First-principles data

We ran HSE06 on MoCuSe4 [P1] (P1 order with 50% unlike pairs) (remark: doubtful: it includes the strain energy of another functional's geometry) and found that its relative energy vs. the P-1 ordering with 0% heteroatomic pairs is 28.62 meV per atom.